DFT results

1. Zn4SeS3 (I-42m): r²SCAN shear elastic modulus 34 GPa, Young's modulus (Y) 89 GPa
2. (111) Ti$_{2}$WB$_{2}$ surface (P4/mbm, No. 127): r²SCAN workfunction 4.43 eV
3. NiAsO$_{3}$ (P1, No. 1): r²SCAN incompressibility 101 GPa
4. Sr$_{4}$Zn (I4/mmm, No. 139): r²SCAN formation energy per atom -0.06 eV per atom